We ran DFT (PBEsol) on tetragonal BaZnAl3 (#107) and found that its E_f is -0.27 eV per atom.
We ran r2SCAN+D4 on tetragonal CsAgH2I4 (#97) and found that its E_f is -0.53 eV per atom.
We ran PET-OMat-S (machine-learned potential) on rhombohedral NaMoCl6 (#148) and found that its E_f is -1.26 eV per atom.
When InAuSb2 (P-4m2) is calculated with DFT-LDA, the E_f is 0.07 eV per atom.
We ran HSE06 hybrid DFT on monoclinic RbAgSb2S4 (#5) and found that its E_f is -0.48 eV per atom.
When tetragonal LaCoAl6 (#123) is calculated with r2SCAN-L, the E_f is -0.42 eV per atom.
When monoclinic Sr3PN (#8) is calculated with r2SCAN meta-GGA, the E_f is -0.86 eV per atom.
We ran rMS-RPBEl on Y2MnV3Al4C2 (Fmmm) (remark: not the ground state; doubtful: it includes the strain energy of another functional's geometry) and found that its E_f is -0.35 eV per atom.